| Formula | Space group | System | Method | Remark | Result |
|---|---|---|---|---|---|
| 4H-SiC | P63mc | interstitial Ti, at the global minimum of its migration energy profile | DFT (PBEsol) | not checked against measurements | relaxation volume of the defect with charge +2, electron chemical potential at the VBM 12.2 Å^3; charge-state +2 relaxation volume, Fermi level pinned to the conduction band edge 12.6 Å^3 |
| monoclinic ZrO2 | P21/c | Si on Zr's site next to a vacancy of O, in its lowest form at each charge | r2SCAN meta-GGA | not checked against measurements | defect relaxation volume for q = 0 3.5 Å^3; slope of the defect formation energy versus biaxial strain in the (001) plane (tensile positive) for charge state 0 37 meV/%; ∂E_form/∂ε for [100] uniaxial loading with free lateral relaxation, tensile strain positive, charge 0 1 meV/% |
| Mo | Im-3m | B–vacancy complex, B in 13-fold Mo coordination | r2SCAN meta-GGA | rough, from a coarse k-mesh | relaxation volume -6.7 Å^3 |
| L12 Al3Sc | - | substitutional Si impurity at the Sc site | RPBE | not checked against measurements | relaxation volume -0.4 Å^3; biaxial strain coefficient of the formation energy, (001) plane, tensile strain positive 3 meV/%; strain coefficient of the formation energy for uniaxial stress along [100], tension positive 1 meV/% |
| monoclinic HfO2 | - | N–vacancy complex (N_O–v_O), at the global minimum of its migration energy profile | HSE06 hybrid DFT | a rival form or path lies close; not checked against measurements | relaxation volume of the defect with charge +1, electron chemical potential at the VBM 0.5 Å^3; charge-state +1 relaxation volume, Fermi level pinned to the conduction band edge 0.6 Å^3 |
| α-Al2O3 | R-3c | As on Al's site, in its lowest form at each charge | r2SCAN meta-GGA | not checked against measurements | relaxation volume of the defect with charge -1, electron chemical potential at the VBM 12.9 Å^3; charge-state -1 relaxation volume, Fermi level pinned to the conduction band edge 4.9 Å^3 |
| diamond-cubic Ge | Fd-3m | B on Ge's site next to interstitial O, in its lowest form at each charge | HSE06 hybrid DFT | - | relaxation volume of the defect with charge -1, electron chemical potential at the VBM -4.1 Å^3; charge-state -1 relaxation volume, Fermi level pinned to the conduction band edge -12.3 Å^3; minimum dE_f/dε over defect orientations for biaxial tensile strain in the (001) plane, q = -1, EF at the VBM 15 meV/%; max. slope of formation energy vs. (001) biaxial tensile strain across orientational variants of the defect, q = -1, EF = VBM 29 meV/%; strain derivative of the defect formation energy for uniaxial stress along [110] (tensile strain positive), charge state -1, EF at the VBM, minimum over defect orientations -41 meV/%; maximum strain derivative of the defect formation energy over orientations, uniaxial tension along [110], charge state -1, Fermi level at the VBM 56 meV/% |
| Al2Lu | Fd-3m | Lu self-interstitial, in an interstitial hole (non-split), lowest formation energy among the sites found | r2SCAN meta-GGA | - | relaxation volume in a 96-site supercell 32.7 Å^3; Bader charge of the Lu interstitial 0.26 e |
| wurtzite AlN | P63mc | As–vacancy complex (As_N–v_N), at the global minimum of its migration energy profile | DFT (PBEsol) | a rival form or path lies close; not checked against measurements | relaxation volume of the defect with charge +1, electron chemical potential at the VBM 15.6 Å^3; charge-state +1 relaxation volume, Fermi level pinned to the conduction band edge 22.2 Å^3 |
| wurtzite BeO | - | interstitial As, at the global minimum of its migration energy profile | HSE06 hybrid DFT | a rival form or path lies close; not checked against measurements | relaxation volume of the defect with charge -1, electron chemical potential at the VBM 28.2 Å^3; charge-state -1 relaxation volume, Fermi level pinned to the conduction band edge 20.2 Å^3 |
| bcc Ta | - | Ru–vacancy pair (Ru_Ta–v_Ta), at the global minimum of its migration energy profile | DFT (PBEsol) | this method missed its lab check | relaxation volume -13.1 Å^3 |
| diamond cubic Si | Fd-3m | Ni on Si's site, in its lowest form at each charge | r2SCAN meta-GGA | the spin is unsure | defect relaxation volume for q = 0 -8.1 Å^3; min. slope of formation energy vs. (001) biaxial tensile strain across orientational variants of the defect, charge 0 -16 meV/%; max. slope of formation energy vs. (001) biaxial tensile strain across orientational variants of the defect, charge 0 205 meV/%; dE_f/dε for uniaxial stress ∥ [110] (ε > 0 in tension, q = 0, min. over orientations) -47 meV/%; dE_f/dε for uniaxial stress ∥ [110] (ε > 0 in tension, q = 0, max. over orientations) 96 meV/% |
| C54 TiSi2 | - | substitutional B impurity at the Si site | DFT (PBEsol) | not checked against measurements | relaxation volume -5.8 Å^3; biaxial strain coefficient of the formation energy, (001) plane, tensile strain positive 76 meV/%; strain coefficient of the formation energy for uniaxial stress along [100], tension positive 28 meV/% |
| rock salt MgO | - | interstitial Zn, at the global minimum of its migration energy profile | r2SCAN meta-GGA | not checked against measurements | relaxation volume of the defect with charge +2, electron chemical potential at the VBM 24.1 Å^3; charge-state +2 relaxation volume, Fermi level pinned to the conduction band edge 43.7 Å^3 |
| theta-CuAl2 | I4/mcm | Ni on Al's site | r2SCAN meta-GGA | not checked against measurements | relaxation volume -7.1 Å^3; biaxial strain coefficient of the formation energy, (001) plane, tensile strain positive 10 meV/%; strain coefficient of the formation energy for uniaxial stress along [100], tension positive 3 meV/% |
| PtAl2 | Fm-3m | Al on Pt's site | r2SCAN meta-GGA | - | relaxation volume in a 192-site supercell 5.3 Å^3; shortest defect–Al distance 2.65 Å; net atomic charge of the Al defect atom from Bader analysis -1.88 e |
| alpha-quartz SiO2 | - | B–H complex (B_Si–H_i), most stable geometry for each charge state | HSEsol | not checked against measurements | relaxation volume of the defect with charge +1, electron chemical potential at the VBM -14.7 Å^3; charge-state +1 relaxation volume, Fermi level pinned to the conduction band edge 2.0 Å^3 |
| α-Ti | P63/mmc | Ga substitutional | DFT (PBEsol) | this method missed its lab check | relaxation volume -3.4 Å^3; biaxial strain coefficient of the formation energy, (001) plane, tensile strain positive 42 meV/%; strain coefficient of the formation energy for uniaxial stress along [100], tension positive 12 meV/% |
| hexagonal La2O3 | P-3m1 | interstitial Sb, at the global minimum of its migration energy profile | HSE06 hybrid DFT | not checked against measurements | relaxation volume of the defect with charge -1, electron chemical potential at the VBM 45.6 Å^3; charge-state -1 relaxation volume, Fermi level pinned to the conduction band edge 44.8 Å^3 |
| Nb | Im-3m | Cu on Nb's site | DFT (PBEsol) | this method missed its lab check | relaxation volume -5.7 Å^3 |
| TiC | Fm-3m | bound H–vacancy pair, with the vacancy on the Ti site,, 5 Ti neighboring H, with off-lattice displacement of host C | r2SCAN meta-GGA | rough, from a coarse k-mesh | relaxation volume -1.8 Å^3 |
| B31 NiSi | - | substitutional Ir impurity at the Ni site | r2SCAN meta-GGA | not checked against measurements | relaxation volume 6.2 Å^3; biaxial strain coefficient of the formation energy, (001) plane, tensile strain positive -47 meV/%; strain coefficient of the formation energy for uniaxial stress along [100], tension positive -27 meV/% |
| Mo5Si3 | I4/mcm | substitutional C (C_Mo) in the off-centre configuration, molybdenum site at Wyckoff position 4b | r2SCAN meta-GGA | - | relaxation volume in a 192-site supercell -6.5 Å^3; shortest defect–Si distance 1.97 Å; Δr(C), displacement of the defect atom from the site centre 1.11 Å; net atomic charge of the C defect atom from Bader analysis -1.60 e |
| InGaZnO4 | P2/m | Sn on In's site next to a vacancy of Ga, with its cations ordered, in its lowest form at each charge | DD-r2SCAN | not checked against measurements | relaxation volume of the defect with charge -1, electron chemical potential at the VBM 2.7 Å^3; charge-state -1 relaxation volume, Fermi level pinned to the conduction band edge -1.0 Å^3 |
| zincite (ZnO) | - | substitutional K impurity at the Zn site, most stable geometry for each charge state | DD-r2SCAN | not checked against measurements | defect relaxation volume for q = 0 14.2 Å^3; slope of the defect formation energy versus biaxial strain in the (001) plane (tensile positive) for charge state 0 -155 meV/%; dE_f/dε for uniaxial stress ∥ [100] (ε > 0 in tension, q = 0, min. over orientations) -48 meV/%; dE_f/dε for uniaxial stress ∥ [100] (ε > 0 in tension, q = 0, max. over orientations) -32 meV/% |
| ordered Hf0.5Zr0.5O2 | Pc | C–Si complex (C_O–Si_Hf), ordered alloy, lowest-energy configuration for each charge state | HSE06 hybrid DFT | not checked against measurements | relaxation volume of the defect with charge +2, electron chemical potential at the VBM -1.8 Å^3; charge-state +2 relaxation volume, Fermi level pinned to the conduction band edge 1.7 Å^3; linear strain dependence of the formation energy under in-plane biaxial tension on (001), defect charge +2, Fermi level pinned at the valence band edge 138 meV/%; first derivative of the defect formation energy with respect to tensile strain, [100] uniaxial stress, q = +2, Fermi level pinned at the top of the valence band -17 meV/% |
| cubic diamond (C) | - | Au substitutional, most stable geometry for each charge state | DD-r2SCAN | the spin is unsure | relaxation volume of the defect with charge +1, electron chemical potential at the VBM 15.0 Å^3; charge-state +1 relaxation volume, Fermi level pinned to the conduction band edge 15.8 Å^3; linear strain dependence of the formation energy under in-plane biaxial tension on (001), defect charge +1, Fermi level pinned at the valence band edge -782 meV/%; strain derivative of the defect formation energy for uniaxial stress along [110] (tensile strain positive), charge state +1, EF at the VBM, minimum over defect orientations -435 meV/%; maximum strain derivative of the defect formation energy over orientations, uniaxial tension along [110], charge state +1, Fermi level at the VBM -339 meV/% |
| Rh2Si | Pnma | Rh vacancy, the 4c Rh site whose nearest neighbor is Si at 2.47 Å | r2SCAN meta-GGA | - | relaxation volume in a 192-site supercell -3.4 Å^3; shortest vacancy–Si distance 2.47 Å |
| RuAl | Pm-3m | H trapped at a vacancy of Al, H next to 1 Ru and 1 Al, one Ru atom moved from its own site to a site of Al | r2SCAN meta-GGA | rough, from a coarse k-mesh | relaxation volume 0.2 Å^3 |
| beta-Si3N4 | - | interstitial H, at the global minimum of its migration energy profile | DFT (PBEsol) | not checked against measurements | relaxation volume of the defect with charge -1, electron chemical potential at the VBM 4.3 Å^3; charge-state -1 relaxation volume, Fermi level pinned to the conduction band edge 2.2 Å^3 |
| face-centered cubic Au | - | Mn substitutional | r2SCAN meta-GGA | the same calculation in PBEsol missed its lab check | relaxation volume -1.8 Å^3; biaxial strain coefficient of the formation energy, (111) plane, tensile strain positive 9 meV/%; strain coefficient of the formation energy for uniaxial stress along [100], tension positive 1 meV/% |
| C11b MoSi2 | - | substitutional Fe impurity at the Mo site | r2SCAN meta-GGA | not checked against measurements | relaxation volume -3.5 Å^3; local magnetic moment on the solute atom 1.8 μB; ΔM_tot (defective minus pristine cell) 1.9 μB; biaxial strain coefficient of the formation energy, (001) plane, tensile strain positive 64 meV/%; strain coefficient of the formation energy for uniaxial stress along [100], tension positive 24 meV/% |